Calculated properties

Pd4 S1 (100) (No. 114) | RPBE (remark: perhaps lowered by a distortion) | surface energy σ: 0.77 J m⁻²
Nb3 Te1 (No. 129) | DFT (r2SCAN) | bulk modulus K: 59 GPa
CoCd12As23 (P1) | hybrid DFT (HSE06) | theoretical band gap Eg: 0.83 eV
Al1 Ba1 In1 Te4 (No. 125) | r2SCAN+rVV10 | volumetric mass density: 5.05 g/cm^3 | E_hull (compound itself excluded from the hull): 3 meV per atom | cohesive energy (E_coh): 3.67 eV per atom
Y3S2 (R-3m) | DFT (r2SCAN) | formation enthalpy: -1.83 eV per atom
Al3 C4 Zr2 (No. 194) | r2SCAN+rVV10 | elongation of the Wulff shape: 1 | flatness of the crystal's equilibrium form: 1.16 | mean surface energy of the equilibrium morphology: 2.32 J m⁻² | ΔEf (5 nm particle): -0.393 eV per atom
ordered Cd0.5Zn0.5GeP2 (101) (No. 82) | DFT (r2SCAN) | surface energy σ: 0.79 J m⁻²
Cr1 Ho1 O3 (No. 62), point defect V_O⁰, O-rich | r2SCAN+U | E_f: 5.86 eV
Pd1 Pr1 Sb1 (No. 194) | DFT (PBEsol) | shear modulus G: 37 GPa | elastic modulus (E): 98 GPa
Cr1 Nd1 O3 (No. 62) | r2SCAN+U+rVV10 | formation enthalpy: -3.18 eV per atom
Al6 Nb1 Ti1 (No. 123) | DFT (r2SCAN) | net magnetization: 0.00 μ_B/atom
La3 Pd12 Zr1 (No. 123) | DFT (r2SCAN) | bulk modulus K: 130 GPa